{"formula": "SiH3SiH2SiH2 adsorbed on Ru/Si-terminated CsCl-type RuSi(110) precovered with 6.2 CO per nm²", "case": "0.97 nm² cell", "xc": "optB88-vdW//rev-vdW-DF2", "remark": "the same calculation in rev-vdW-DF2 missed its lab check on clean surfaces", "formation energy (against SiH4(g) and H2(g)) [eV]": -1.13}